Calculated properties

formula  space group  theory  result
C4Sc2TaW  P2/m, monoclinic  r2SCAN  interband ε2 (3 eV) 10; interband ε2 (5 eV) 11
KNb4O6  P4/mmm, tetragonal  r2SCAN  interband ε2 (3 eV) 11; interband ε2 (5 eV) 7.8
LaZn5  Cmmm, orthorhombic  r2SCAN  interband ε2 (0.5 eV) 106; interband ε2 (0.75 eV) 78; interband ε2 (1 eV) 53; interband ε2 (1.25 eV) 42; interband ε2 (1.5 eV) 34; interband ε2 (2 eV) 26
C15 Co2Ta  -  r2SCAN  interband ε2 (0.5 eV) 118; interband ε2 (0.75 eV) 99; interband ε2 (1 eV) 58; interband ε2 (1.25 eV) 48; interband ε2 (1.5 eV) 35; interband ε2 (2 eV) 28
C2CuNb4S4  P3m1, trigonal  r2SCAN+rVV10  interband ε2 (3 eV) 15; interband ε2 (5 eV) 9.4
In3La2Pt4  Cmce, orthorhombic  r2SCAN  interband ε2 (3 eV) 13; interband ε2 (5 eV) 8.4
ZrPS  P4/nmm  r2SCAN  interband ε2 (3 eV) 14; interband ε2 (5 eV) 12
Ca2Ir4P3Zn  P-4m2, tetragonal  r2SCAN  interband ε2 (3 eV) 12; interband ε2 (5 eV) 7.9